At the DFT-r2SCAN level, an In atom (with a share of the trapped electrons; neighbours O at 2.07, 2.09 and 2.21 Å; nearest metal Zn at 2.63 Å; 1.83 Å from the defect) at an O vacancy holding one H (charge -1; as H on metal; the missing O was bonded to 2 In, 1 Ga and 1 Zn; nearest metals Zn at 1.8 Å, In at 1.8 Å, Ga at 1.9 Å, In at 2.7 Å and Ga at 3.3 Å) in amorphous InGaZnO4 quenched at 270 K/ps (remark: such values missed their lab check, which had only other elements; a learned potential made the glass; it may ionize in a larger cell; metals trap two of the electrons, and in HSE06 such forms are almost never as stable as charge +1; includes a lasting rearrangement of the glass) shows a ¹¹⁵In quadrupolar coupling constant C_Q of -343 MHz and a η (EFG) of 0.60.